Computed values

Compound, Case, Functional, Remark, Result
"aqueous oxidation of the Si-Ge bond of SiH2-Ge on an edge of a ten-atom cage cut from silicon and capped with H, as on a (100) face, with Si elsewhere (a cluster model of SiGe) by HO2⁻", "with 3 extra water molecules treated explicitly, 1 mol L⁻¹ etchant, oxidation via a multistep mechanism", ωB97M-V/SMD//B3LYP-D4, this method missed its lab check; ωB97M-V's barriers for Ge and SiGe are far above those from measured etch rates, "gas-phase electronic component of the free-energy barrier at 25 °C -122.9 kJ mol⁻¹; solvation contribution to the Gibbs free energy of activation (implicit solvent, 25 °C) 111.2 kJ mol⁻¹; ΔZPVE term in ΔG‡ (25 °C) 4.2 kJ mol⁻¹; thermal enthalpy contribution to the Gibbs free energy of activation at 25 °C 2.0 kJ mol⁻¹; entropy correction (-TΔS) to the Gibbs activation energy at 25 °C 51.3 kJ mol⁻¹"
reaction MoHCp(CO)3* + H* → MoCp(CO)3* + H2* on Mo(110) precovered with 11.4 H per nm², surface cell area 1.75 nm², optB88-vdW//rev-vdW-DF2, "the same calculation in rev-vdW-DF2 missed its lab check on clean surfaces' barriers; it may split as it lands; the barrier may be far too high, as the path may not begin at the reactant's lowest pose; only an estimate, as no saddle converged", energy barrier measured from the isolated adsorbed reactants 0.87 eV